First-principles data

With r²SCAN, we obtain for a 2D sheet of ScTeCl (+2% uniaxial strain along the shortest lattice vector) an ionization potential of 7.22 eV.
With GGA-PBE, we obtain for a 2D sheet of LiAlI4 an ionization potential of 5.77 eV.
Calculations on a 2D sheet of ZrTe2 (in-plane strain: +6%, biaxial) with GGA-PBEsol yield an ionization potential of 4.98 eV.
With GGA-PBEsol, we obtain for a sheet of ZnCl2 an ionization potential of 7.74 eV.
Calculations on a 2D sheet of H2ZnO2 (in-plane strain: +0.5%, biaxial) with GGA-PBEsol yield an ionization potential of 3.80 eV.
With WC, we obtain for a 2D sheet of In2GaSe3 (+1% uniaxial strain along the shortest lattice vector) an ionization potential of 5.63 eV.
Calculations on a 2D sheet of GaTe (in-plane strain: +0.75%, biaxial) with LDA yield an ionization potential of 5.49 eV.
With GGA-PBE, we obtain for a 2D sheet of ordered SnSeTe0.25S0.75 an ionization potential of 5.93 eV.
With PBE+D3, we obtain for a 2D sheet of Bi3SbTe6 (in-plane strain: +3%, biaxial) an ionization potential of 5.35 eV.
With LDA, we obtain for a sheet of CrGeTe3 an ionization potential of 5.16 eV.
With r²SCAN, we obtain for a 2D sheet of GeBi2Te4 (remark: doubtful) an ionization potential of 4.70 eV.
With GGA-PBE, we obtain for a 2D sheet of SnSSe (remark: doubtful) an ionization potential of 6.29 eV.
With GGA-PBEsol, we obtain for a sheet of Pb2SSe (+0.5% biaxial strain in its plane) an ionization potential of 4.35 eV.
With r²SCAN, we obtain for a sheet of CrFeBr6 an ionization potential of 7.09 eV.
Calculations on a sheet of Sn2PtS3Se3 with GGA-PBE (remark: doubtful) yield an ionization potential of 5.67 eV.
With HSE06@PBE, we obtain for a sheet of YCl3 (-1.5% biaxial strain in its plane) an ionization potential of 9.36 eV.
With RPBE, we obtain for a 2D sheet of Sn2SO (remark: doubtful) an ionization potential of 4.96 eV.
Calculations on a 2D sheet of ordered GeS0.25Se0.25Te0.5 with HSE06@PBE yield an ionization potential of 4.59 eV.
With GGA-PBEsol, we obtain for a 2D sheet of Bi2Te3 (ε = +3% along the shortest lattice translation, zero transverse strain) an ionization potential of 5.48 eV.
Calculations on a 2D sheet of ordered W0.5Mo0.5Se2 with HSE06@PBE yield an ionization potential of 5.37 eV.
With r²SCAN, we obtain for a 2D sheet of MgFeClBr3 an ionization potential of 5.60 eV.
Calculations on a 2D sheet of BiAs5Se2Te7 (keeping the BiSb5Se2Te7 lattice) with LAK (remark: doubtful) yield an ionization potential of 5.39 eV.
With RPBE, we obtain for a sheet of GeSb2Te4 (+2% uniaxial strain along a shortest lattice vector) an ionization potential of 4.67 eV.
Calculations on a sheet of WMoS4 (+1% biaxial strain in its plane) with rev-vdW-DF2 yield an ionization potential of 5.78 eV.